First-principles data

SiH3⁺ + Cl + 2e⁻ channel in electron ionization of gaseous SiH3Cl by PBE0-D3(BJ)//ωB97X-D3(BJ) (remark: not checked against measurements) -> thermochemical threshold at 0 K 12.76 eV
gas-phase dissociative ionization e⁻ + Si(NMe2)(OH) → Si(NMe2) + OH⁺ + 2 e⁻ by ωB97M-V//ωB97X-D3(BJ) (remark: not checked against measurements) -> thermochemical threshold at 0 K 18.18 eV
gas-phase dissociative ionization e⁻ + SiH(NMe2) → SiH + NMe2⁺ + 2 e⁻ by B2GP-PLYP-D3(BJ)//ωB97X-D3(BJ) (remark: not checked against measurements; a ground state's spin is unsure; the ion is taken intact, though it has a lower isomer) -> thermochemical threshold at 0 K 12.88 eV
WHF4 + H⁻ channel of DEA to gaseous WH2F4 by CCSD(T)//ωB97X-D3(BJ) (remark: not checked against measurements) -> thermochemical threshold at 0 K 1.36 eV
gas-phase dissociative ionization e⁻ + Se(iPr)Cl → SeCl + iPr⁺ + 2 e⁻ by CCSD(T)//ωB97X-D3(BJ) (remark: not checked against measurements) -> thermochemical threshold at 0 K 10.01 eV
gas-phase dissociative electron attachment e⁻ + 1-C4H8 → C2H5 + C2H3⁻, parent molecule: 1-butene by r2SCAN-D4//ωB97X-D3(BJ) (remark: not checked against measurements) -> thermochemical threshold at 0 K 3.39 eV
gas-phase dissociative electron attachment e⁻ + SiCl3(OPh) → SiCl2(OPh) + Cl⁻ by PBE0-D3(BJ)//ωB97X-D3(BJ) (remark: not checked against measurements) -> thermochemical threshold at 0 K 1.17 eV
the gas-phase dissociative ionization e⁻ + 2-C4F6 → CF3CCCF2 + F⁺ + 2 e⁻, parent molecule: hexafluoro-2-butyne by CCSD(T)//ωB97X-D3(BJ) -> thermochemical threshold at 0 K 22.33 eV
the gas-phase dissociative ionization e⁻ + Si(NMe2) → Si + NMe2⁺ + 2 e⁻ by B2GP-PLYP-D3(BJ)//ωB97X-D3(BJ) (remark: not checked against measurements; a ground state's spin is unsure; the ion is taken intact, though it has a lower isomer) -> thermochemical threshold at 0 K 12.75 eV
gas-phase dissociative ionization e⁻ + Ru(C4H6)(CO) → Ru(CO)⁺ + 1,3-C4H6 + 2 e⁻, ligand: butadiene by CCSD(T)//ωB97X-D3(BJ) (remark: not checked against measurements; a large triples correction) -> thermochemical threshold at 0 K 10.30 eV
MoF2Cl⁺ + F + 2e⁻ channel in electron ionization of gaseous MoF3Cl by B2GP-PLYP-D3(BJ)//ωB97X-D3(BJ) (remark: not checked against measurements) -> thermochemical threshold at 0 K 13.75 eV
the gas-phase dissociative ionization e⁻ + SiMe3Br → SiMe2Br⁺ + CH3 + 2 e⁻ by CCSD(T)//ωB97X-D3(BJ) (remark: not checked against measurements) -> thermochemical threshold at 0 K 10.64 eV
the gas-phase dissociative electron attachment e⁻ + GaMe2(NH2) → GaMe2 + NH2⁻ by CCSD(T)//ωB97X-D3(BJ) (remark: not checked against measurements) -> thermochemical threshold at 0 K 3.34 eV
the gas-phase dissociative ionization e⁻ + In(O)Me → InO + CH3⁺ + 2 e⁻ by r2SCAN-D4//ωB97X-D3(BJ) (remark: not checked against measurements) -> thermochemical threshold at 0 K 12.31 eV
dissociative electron ionisation of isolated Sc(OH)2 (products: Sc(OH), OH⁺, 2 e⁻) by ωB97M-V//ωB97X-D3(BJ) (remark: not checked against measurements; spin-contaminated) -> thermochemical threshold at 0 K 18.03 eV
gas-phase dissociative electron attachment e⁻ + SiH2(SMe2) → SiH(SMe2) + H⁻ by r2SCAN-D4//ωB97X-D3(BJ) (remark: not checked against measurements) -> thermochemical threshold at 0 K 2.42 eV